1. wurtzite GaN in P63mc, interstitial N, charge -1, Cs symmetry: r2SCAN nitrogen–nitrogen bond distance in the defect centre 1.449 Å, net spin magnetic moment 0 μ_B
2. monoclinic ZrO2 in P21/c, N on O's site next to N on O's site, charge +4, at a 3-fold site of O, C1 symmetry: PBEsol at r²SCAN's lattice nitrogen–nitrogen bond distance in the defect centre 1.127 Å
3. β-Si3N4 in P63/m, interstitial N, charge +2, Cs symmetry: HSE06 at r²SCAN's lattice nitrogen–nitrogen bond distance in the defect centre 1.157 Å
4. InGaZnO4 (indium gallium zinc oxide) in No. 10, N incorporated on the O sublattice adjacent to N incorporated on the O sublattice, Ga/Zn row ordering, q = +1, point group Ci, close to C2h: r2SCAN (remark: the defect has a further local mode, which wasn't calculated) nitrogen–nitrogen bond distance in the defect centre 1.416 Å, net spin magnetic moment 1 μ_B